DFT-r2SCAN gives ordered Ir-for-Ti substitution (1 per 8 Ti sites) in NTi (Fm-3m, no. 225) (neutral Ti7IrN8 cell of symmetry Fm-3m, in tension along [100], other stresses relaxed) a volume strain ε_V in tension at ε = 1% of 0.4 %, a volume strain ε_V in tension at ε = 1.75% of 0.7 %, a volume strain ε_V in tension at ε = 2.5% of 0.9 %, a volume strain ε_V in tension at ε = 5% of 2.0 %, a volume strain ε_V in tension at ε = 7.5% of 3.2 % and a volume strain ε_V in tension at ε = 10% of 4.7 %.
DFT-PBEsol predicts that hexagonal Co (P63/mmc, no. 194) (tensile loading in the [0001] direction, uniaxial stress state) has a volume strain ε_V in tension at ε = 1% of 0.6 %, a volume strain ε_V in tension at ε = 2.5% of 1.5 %, a volume strain ε_V in tension at ε = 5% of 3.1 %, a volume strain ε_V in tension at ε = 7.5% of 4.7 % and a volume strain ε_V in tension at ε = 10% of 6.5 %.